Computed values

| Formula | Symmetry | Case | Functional | Reciprocal of the direction-averaged inverse hole effective mass [m_0] | Median of the optical transition energies [eV] | Strain energy [meV/atom] | Tangential stress [GPa] |
|---|---|---|---|---|---|---|---|
| LuCuO3 | Pbcm | +1.5% shear strain between [010] and [001] | GGA-PBEsol | 1.109 | 2.313 | 0.528 | 0.954 |